C49 ZrSi2(010) on MAX-phase Ti2AlN(0001) | r2SCAN+rVV10 | work of separation: 5.44 J/m² | shortest distance across: 2.58 Å | contact potential: 0.51 eV
TiN(001)/Ta-terminated tungsten carbide-structured TaN(10−12) stack | r2SCAN+rVV10 | work of separation: 2.43 J/m² | work of adhesion (at most twice the metal's surface energy): 2.43 J/m² | contact angle: 69 degrees | spacing: 2.16 Å
cubic RbI(100) on tetragonal Ga2AsP(100) [zincblende (110)] | r2SCAN+rVV10 | work of separation: 0.23 J/m² | shortest distance across: 2.76 Å | interface dipole: -0.79 eV
cubic BAs(110) on cubic MgRh2O4(110) | r2SCAN+rVV10 | work of separation: 2.46 J/m² | shortest distance across: 1.39 Å | interface dipole: 0.23 eV
InSe(0001) (P6_3/mmc) on orthorhombic InI(010) | r2SCAN+rVV10 | work of separation: 0.28 J/m² | shortest distance across: 3.54 Å | interface dipole: 0.05 eV
cubic HfN(100) on tetragonal Fe2B(001) | r2SCAN+rVV10 | work of separation: 3.21 J/m² | shortest distance across: 1.55 Å | contact potential: -3.26 eV
trigonal Te(10-10) on α-BaCu2S2(001) | r2SCAN+rVV10 | work of separation: 0.85 J/m² | shortest distance across: 2.53 Å | interface dipole: -0.24 eV
tetragonal AlGaAs2(100) [zincblende (110)] on tetragonal La2O2Te(101) | r2SCAN+rVV10 | work of separation: 0.38 J/m² | shortest distance across: 3.13 Å | interface dipole: 1.21 eV